Simulation summary

With r²SCAN+rVV10 with HSE06 band edges, we obtain for the Ir_{Ga} defect in ordered Ga0.5Al0.5Sb (P-4m2) (ordered alloy, under the most favorable growth conditions for the defect, Δμ_Ir = -1.59 eV and Δμ_Ga = -0.41 eV relative to the elemental phases) (remark: a lower state may be missing; not checked against measurements) a formation energy (charge +1, Fermi level at VBM) of 3.02 eV, a formation energy (charge 0, Fermi level at VBM) of 3.46 eV and a defect formation energy E^f for a mid-gap Fermi level of 3.46 eV.

With ωB97M-V/SMD//B3LYP-D4, we obtain for the silicon nitride wet-etch step in which aqueous HF with HCl breaks the Si-N bond of the model cluster Si(NH2)F2-N(SiH3)2 (3 extra explicit H2O, [preassociated etchant] = 1 M, associative mechanism) (remark: this method missed its lab check; a structure keeps a stray imaginary mode; probably overstates the barrier, as another protonated group would leave first; ωB97M-V's Si-N barriers are far below those from measured etch rates) a Δ‡G at 25 °C (greatest increase from the reactants or any preceding local minimum) of 34.5 kJ/mol and a log10 of the pseudo-first-order Eyring rate constant per bond in s⁻¹ at 25 °C and 1 mol/L preassociated etchant of 6.7.

Calculations on SiH2I2 adsorbed on Si-terminated PtSi(011) (axes b < a < c) with 17.7 Pt per nm² adsorbed beforehand (slab cell with a surface area of 1.58 nm²) with rev-vdW-DF2 (remark: an adsorbed state may be short-lived; it may split as it lands) yield a shortest interfacial I–Pt bond, adsorbate I to surface Pt of 2.76 Å, a shortest interfacial H–Pt bond, adsorbate H to surface Pt of 1.94 Å, a longest iodine-silicon bond length in the adsorbate of 2.55 Å and a longest silicon-hydrogen bond length in the adsorbate of 1.54 Å.

With rev-vdW-DF2, we obtain for an ordered monolayer of the phosphonic acid C6H2F5O3P (R-PO(OH)2 → RPO3H* + ½ H2, R = pentafluorophenyl) on bare (110)-oriented NiAl surface (Γ = 3.46 molecules nm⁻², 2/cell) (remark: this kind of calculation missed its lab check; such tilts were far too large) a tail tilt ⟨θ⟩ from the surface normal of 30 °.

With HISS, we obtain for the Au_{Hf} defect in ordered Hf0.5Zr0.5O2 (Pc) (M_tot = 0 μ_B at q = -3, M_tot = 1 μ_B at q = -4) (remark: it has rearranged away from the named sites; one charge is never the lowest (negative U); such values missed their lab check) an E(q = -3, Req of q = -4) − E(q = -3, Req of q = -3) of 1.70 eV, a Huang–Rhys factor on the q = -3 potential energy surface, starting from the q = -4 structure of 72, an effective vibrational energy ħΩ of the charge -3 state along the -3/-4 configuration coordinate of 21 meV and an effective vibrational energy ħΩ of the charge -4 state along the -3/-4 configuration coordinate of 21 meV.

With HSE06 on r²SCAN+rVV10 geometries, we obtain for HfO2 in the antipolar orthorhombic Pbca structure with a non-compensated O vacancy content of 3.12% (per O site) (sharing the in-plane lattice of the polar phase's (001) film at +2% biaxial strain, in the orientation where its own energy is lowest, Hf32O62 computational cell) (remark: not checked against measurements) a film energy relative to the polar orthorhombic phase (Pca2_1) film of -13.6 meV per formula unit.

Calculations on O_i near the m-HfO2(001)/a-SiO2 interface (0.3 Å into the monoclinic HfO2 from interface 2, bonded to 2 Si at charge +2, bonded to 2 Si at charge -2) with TASK (remark: one site in one model; a metastable level in HSE06; the defect moves or rebonds away from this site; the same calculation in HSE06 missed its lab check) yield an Et − EV (0/-1, m-HfO2) of 2.06 eV and an Et − EV (-1/-2, m-HfO2) of 1.46 eV.

Calculations on a Zn atom (bonded to 4 O; 3.79 Å from the defect) at an O vacancy holding two H (charge 0; as two H on metals; the missing O was bonded to 1 In, 1 Ga and 2 Zn; nearest metals Zn at 1.9 Å, Zn at 2.0 Å, In at 2.2 Å, Ga at 2.3 Å and Ga at 3.6 Å) in amorphous mixed oxide of indium, gallium and zinc in the atomic proportions 1:4:1 with LAK on r²SCAN geometries (remark: such values missed their lab check; a learned potential made the glass; includes a lasting rearrangement of the glass) yield a ⁶⁷Zn NQCC (C_Q) of 15.3 MHz.

Calculations on a C atom (in CH3Al; bonded to 3 H and Al, and to Ti of the surface) of the adsorbed product of the step AlMe2* → AlMe* + Me* (earlier: AlMe3 monomer dissociates at its bond to Me) on TiN(100) (clean surface) (coverage 0.86 × 10¹⁴ cm⁻²) with PBEsol ΔSCF on r²SCAN+rVV10 geometries (remark: not checked against measurements; the program warned about the relaxation's electronic state; the product may have lower forms) yield a ΔBE(C 1s) vs. C bonded to 3 H and Al in AlMe3(g) (adsorbate-free surface work function added) of -2.65 eV.

With G0W0@ωB97X-D3(BJ)//ωB97X-D3(BJ), we obtain for gaseous WF (name: tungsten monofluoride) (remark: not checked against measurements) a binding energy of occupied level 1, counted from the highest, with levels of like energy grouped of 8.2 eV, a binding energy of occupied level 2, counted from the highest, with levels of like energy grouped of 8.7 eV, a binding energy of occupied level 3, counted from the highest, with levels of like energy grouped of 9.1 eV, a binding energy of occupied level 4, counted from the highest, with levels of like energy grouped of 13.8 eV, a binding energy of occupied level 5, counted from the highest, with levels of like energy grouped of 14.4 eV and a binding energy of occupied level 6, counted from the highest, with levels of like energy grouped of 14.8 eV.

With transition-state theory with Eckart tunneling on PW6B95-D3(BJ)//ωB97X-D3(BJ), we obtain for the gas-phase protolysis Ti(CH3O)3F + CH3OH → Ti(CH3O)4 + HF (remark: the same calculation in ωB97M-V missed its lab check on rates) a log10(k∞/cm³ molecule⁻¹ s⁻¹) at 100 °C of -18.3, a log10(k∞/cm³ molecule⁻¹ s⁻¹) at 200 °C of -17.5, a log10(k∞/cm³ molecule⁻¹ s⁻¹) at 300 °C of -17.0 and a log10(k∞/cm³ molecule⁻¹ s⁻¹) at 400 °C of -16.5.

With DD-r²SCAN, we obtain for the Hf_{Si}-C_{Si} associate in beta-Si3N4 (P6_3/m) (M_tot = 0 μ_B at q = 0, M_tot = 1 μ_B at q = -1) a ΔQ (0/-1) of 1.62 amu^½ Å and a maximum ionic displacement between the 0 and -1 charge states of 0.14 Å.

Calculations on a Ga atom (bonded to 5 O; 3.49 Å from the defect) at interstitial H (charge -1; as H on metal; nearest metals Ga at 1.6 Å, Zn at 2.1 Å, Ga at 2.9 Å, Zn at 3.0 Å and Zn at 3.3 Å) in amorphous GaZnO_x (Ga/Zn = 1/1) with HSE06 on r²SCAN geometries (remark: such values missed their lab check; a learned potential made the glass; usually not the lowest form at this charge) yield a quadrupole interaction constant C_Q of the ⁷¹Ga nucleus of 20.4 MHz.

With r²SCAN+rVV10, we obtain for a single Al adatom on monolayer h-BN under 3% of biaxial tension a distance to the closest B atom at the transition state for the easiest surface hop of 2.94 Å, a transition-state height above the clean surface's topmost atom, for the lowest-barrier hop of 2.82 Å, a Bader charge at the transition state for the most favourable hop of 0.08 e and an absolute value of the Hirshfeld-projected spin moment on the adatom, easiest-hop TS of 0.79 μB.

Calculations on gaseous NiI2 (name: nickel diiodide) with binary-encounter-Bethe (BEB) theory on G0W0 levels//ωB97X-D3(BJ) (remark: not checked against measurements) yield an electron-impact TICS at 100 eV of 12.8 Å², an electron-impact TICS at 200 eV of 9.94 Å², an electron-impact TICS at 500 eV of 5.93 Å² and an electron-impact TICS at 1000 eV of 3.66 Å².

With r²SCAN+rVV10 on rescaled rev-vdW-DF2 geometries, we obtain for a single Cu-for-Ti substitution 3.8 Å under the mixed Si–Ti termination of Ti5Si3(0001) (remark: the same calculation in rev-vdW-DF2 missed its lab check on pure metals; the slab may have a lower magnetic state) an E_f(Cu_Ti) with respect to solid Cu and Ti of 1.57 eV.

Calculations on C on O's site next to interstitial Li in alpha-quartz SiO2 (P3221) (charge -1, atom: O with 1 Si at 1.55 Å and 1 Li at 1.76 Å, 1.8 Å from the defect) with r²SCAN yield a ground-state Bader charge of O of -1.57 e and a change in O Bader charge relative to the perfect crystal of 0.05 e.

Calculations on the reaction TiCl4 → TiCl3* + Cl* (dissociative adsorption) on bare rutile TiO2(110) (1.15 nm² cell) with r²SCAN+rVV10 (remark: not checked against measurements; sensitive to the slab's thickness) yield a precursor-state adsorption energy before reaction (negative = bound) of -0.77 eV, a ΔE_rxn from the separated reactants to the product of -1.85 eV and a reaction energy ΔE, separated reactants → product, at the most favorable site found of -2.67 eV.

Calculations on Zr(CH3)2* + H* → Zr(CH3)* + CH4* on the Si-terminated (021) surface of ZrSi2, indexed with axes c < a < b with r²SCAN+rVV10//rev-vdW-DF2 (remark: this method puts whole depositions too far uphill) yield a reaction energy for separately adsorbed reactants and products of 0.19 eV.

Calculations on an ordered monolayer of the thiol C10H5F17S (R-SH → RS* + ½ H2, R = 1H,1H,2H,2H-perfluorodecyl) on adsorbate-free Nb(110) surface (Γ = 3.26 molecules nm⁻², 1/cell) with rev-vdW-DF2 (remark: not checked against measurements) yield a grafting energy per molecule from the vapour onto the ungrafted surface (favourable when negative) of -3.36 eV, a reaction energy per unit area relative to the uncoated surface and gas-phase molecules (negative = favorable) of -11.0 eV/nm² and a Φ_bare of 4.68 eV.

With RPBE//rev-vdW-DF2, we obtain for the reaction CH3OH* → CH3* + OH* on Ru(0001) precovered with 2.0 CH2CHCHCH2 per nm² (1.02 nm² cell) (remark: a structure isn't fully relaxed; a lower path, on which other bonds change too, may exist) an Ea of the reverse step, with the products adsorbed apart as the reference of 1.62 eV and a TS energy vs. gas-phase reactant of 1.38 eV.

With r²SCAN+rVV10, we obtain for the reaction CBr4(g) → CBr3* + Br* (dissociative adsorption; CBr3 goes to the P atom and Br to the In atom) at two top atoms that face each other across a trough (bare In and bare P) on clean (110) face of InP (in-plane supercell area 1.47 nm²) (remark: other bonds change too) a zero-point energy correction to the reaction energy from the separated reactants to the product of 0.00 eV.

With PBEsol on r²SCAN+rVV10 geometries, we obtain for an m-Hf0.5Zr0.5O2 (-111) slab in vacuum (P21/c, 6 cation layers) (Hf and Zr in alternate planes, bare, 2 Lu on Hf sites and 1 O vacancy per 44 Å² cell, dopants in the outermost cation layer) (remark: not checked against measurements) a solution energy of lutetium for host + bixbyite Lu2O3 → Lu-doped host + monoclinic HfO2 of -0.127 eV per Lu and a change in the vacuum level difference across the slab relative to the undoped slab (surface closer to the dopants minus surface farther away) of -0.85 eV.

With binary-encounter-Bethe (BEB) theory on G0W0 levels//ωB97X-D3(BJ), we obtain for gaseous CH2I (name: iodomethyl radical) (remark: not checked against measurements) an electron-impact TICS at 10 eV of 0.164 Å², an electron-impact TICS at 12 eV of 0.928 Å², an electron-impact TICS at 15 eV of 2.30 Å², an electron-impact TICS at 20 eV of 4.30 Å², an electron-impact TICS at 30 eV of 6.80 Å² and an electron-impact TICS at 50 eV of 8.32 Å².